Crystal, Space group, Method, Unscreened plasma frequency along a [eV], "ωp,b [eV]", Plasma frequency along the c axis [eV], Largest plasma energy ħω_p along any direction [eV]
HgNSi, No. 164, r²SCAN+rVV10, 5.59, 5.59, 1.01, 5.59
BaBi₄CsO₁₂Rb₂, No. 123, r²SCAN+rVV10, 2.92, 2.92, 2.73, 2.92
AgAuHg, P3m1, r²SCAN+rVV10, 7.56, 7.56, 7.86, 7.86
Bi₃NaS₄, No. 12, r²SCAN+rVV10, 2.71, 5.66, 3.16, 5.66